Simulation summary

1. cubic MnGa$_4$ (No. 229), (1 1 0) slab, outermost layer half a plane of Ga, subsurface MnGa$_2$: r2SCAN outer atoms move out from slab middle (Ga) -0.12 Å
2. La2MgIrO6 (P21/c), (11-3) surface, ending in O over 3 O: r2SCAN surface energy 1.40 J/m2